| crystal | case | theory | result |
|---|---|---|---|
| gaseous Sn(OEt)4 | - | PBE0-D3(BJ) | dipole moment 0.01 D; HOMO energy -7.68 eV; theoretical HOMO-LUMO gap 6.63 eV; zero-point energy 736.0 kJ/mol; standard entropy at 298 K 598 J/(mol K); harmonic wavenumber of the strongest infrared band 1128 cm-1 |
| gaseous HfCl3(Me-amd) | name: trichloro(N,N'-dimethylacetamidinato)hafnium | ωB97M-V without VV10//ωB97X-D3(BJ) | dipole moment 7.08 D |
| gaseous MoO2(N(CH3)2)F | - | ωB97X-D3(BJ) | dipole moment 4.81 D |
| gaseous [Y(NEtMe)3]2 | - | PBE0-D3(BJ) | dipole moment 0.28 D; HOMO energy -5.16 eV; theoretical HOMO-LUMO gap 4.72 eV; zero-point energy 1720.2 kJ/mol; standard entropy at 298 K 1002 J/(mol K); harmonic wavenumber of the strongest infrared band 2929 cm-1 |
| gaseous InF2I | name: difluoroiodoindium | ωB97M-V without VV10//ωB97X-D3(BJ) | dipole moment 2.70 D |
| an isolated pair of neutral Ar and Mn atoms | lowest electronic state found, positive if the Mn end is positive | scalar-relativistic r2SCAN | dipole moment (3 Å apart) -1.35 D; dipole moment (3.25 Å apart) -0.89 D; dipole moment (3.5 Å apart) -0.55 D |
| gaseous [B(OH)3]2 | - | PBE0-D3(BJ) | dipole moment 0.00 D; HOMO energy -9.21 eV; theoretical HOMO-LUMO gap 8.76 eV; zero-point energy 265.8 kJ/mol; standard entropy at 298 K 396 J/(mol K); harmonic wavenumber of the strongest infrared band 3633 cm-1 |
| gaseous BMe(NMe3) | name: methyl(trimethylamine)boron | ωB97M-V without VV10//ωB97X-D3(BJ) | dipole moment 5.76 D |
| isolated neutral Al–Zn atom pair | lowest state identified, negative values mean the zinc end is negative | scalar-relativistic r2SCAN | dipole moment (0.2 Å apart) 0.08 D; dipole moment (0.25 Å apart) -4.85 D; dipole moment (0.3 Å apart) -4.24 D; dipole moment (0.35 Å apart) -1.75 D; dipole moment (0.4 Å apart) 0.54 D; dipole moment (0.45 Å apart) 1.43 D |
| gaseous YI | name: yttrium monoiodide | ωB97M-V without VV10//ωB97X-D3(BJ) | dipole moment 2.87 D |
| isolated neutral Rb–Bi atom pair | lowest state identified, negative values mean the bismuth end is negative | scalar-relativistic r2SCAN | dipole moment (2.4 Å apart) -6.94 D; dipole moment (2.6 Å apart) -7.97 D; dipole moment (2.8 Å apart) -8.77 D; dipole moment (3 Å apart) -8.10 D |
| gaseous Cu(PH3) | name: (phosphine)copper | ωB97M-V without VV10//ωB97X-D3(BJ) | dipole moment 4.00 D |
| gaseous PbS | name: lead monosulfide | ωB97M-V without VV10//ωB97X-D3(BJ) | dipole moment 4.19 D |
| gaseous MoBr4 | - | PBE0-D3(BJ) | dipole moment 0.00 D; HOMO energy -7.07 eV; theoretical HOMO-LUMO gap 3.52 eV; zero-point energy 9.1 kJ/mol; standard entropy at 298 K 406 J/(mol K) |
| gaseous Ta(NtBu)H(NEt2)2 | - | PBE0-D3(BJ) | dipole moment 2.87 D; HOMO energy -6.24 eV; theoretical HOMO-LUMO gap 5.92 eV; zero-point energy 1078.9 kJ/mol; standard entropy at 298 K 661 J/(mol K); harmonic wavenumber of the strongest infrared band 1344 cm-1 |
| isolated neutral B–N atom pair | lowest state identified, negative values mean the nitrogen end is negative | scalar-relativistic r2SCAN | dipole moment (0.25 Å apart) 2.57 D; dipole moment (0.3 Å apart) 2.59 D; dipole moment (0.35 Å apart) 2.60 D; dipole moment (0.4 Å apart) 2.63 D; dipole moment (0.45 Å apart) 2.66 D; dipole moment (0.5 Å apart) 2.65 D |
| isolated neutral As–Se atom pair | lowest state identified, negative values mean the selenium end is negative | scalar-relativistic r2SCAN | dipole moment (0.25 Å apart) -0.36 D; dipole moment (0.3 Å apart) 1.15 D; dipole moment (0.35 Å apart) 0.99 D; dipole moment (0.4 Å apart) 0.79 D; dipole moment (0.45 Å apart) 0.48 D; dipole moment (0.5 Å apart) 0.30 D |
| gaseous Ru(PF3)4 | name: tetrakis(trifluorophosphine)ruthenium | ωB97M-V without VV10//ωB97X-D3(BJ) | dipole moment 1.61 D |
| gaseous ZnMeEt | - | PBE0-D3(BJ) | dipole moment 0.12 D; HOMO energy -6.81 eV; theoretical HOMO-LUMO gap 6.48 eV; zero-point energy 261.3 kJ/mol; standard entropy at 298 K 348 J/(mol K); harmonic wavenumber of the strongest infrared band 3026 cm-1 |
| gaseous NbCl5(NCMe) | NCMe: acetonitrile | PBE0-D3(BJ) | dipole moment 7.51 D; HOMO energy -8.15 eV; theoretical HOMO-LUMO gap 4.54 eV; zero-point energy 141.4 kJ/mol; standard entropy at 298 K 506 J/(mol K); harmonic wavenumber of the strongest infrared band 387 cm-1 |
| gaseous SiHCl | name: chlorosilylene | ωB97M-V without VV10//ωB97X-D3(BJ) | dipole moment 1.09 D; mean static electronic polarizability 6.90 Å³ |
| gaseous ZnMe(OMe) | - | PBE0-D3(BJ) | dipole moment 1.58 D; HOMO energy -7.15 eV; theoretical HOMO-LUMO gap 6.59 eV; zero-point energy 201.4 kJ/mol; standard entropy at 298 K 347 J/(mol K); harmonic wavenumber of the strongest infrared band 1145 cm-1 |
| gaseous SiF4(py) | py: pyridine | PBE0-D3(BJ) | dipole moment 7.88 D; HOMO energy -8.72 eV; theoretical HOMO-LUMO gap 6.60 eV; zero-point energy 273.9 kJ/mol; standard entropy at 298 K 417 J/(mol K); harmonic wavenumber of the strongest infrared band 850 cm-1 |
| an isolated pair of neutral Mn and Sn atoms | lowest electronic state found, positive if the Sn end is positive | scalar-relativistic r2SCAN | dipole moment (2.2 Å apart) -2.27 D; dipole moment (2.4 Å apart) -2.48 D |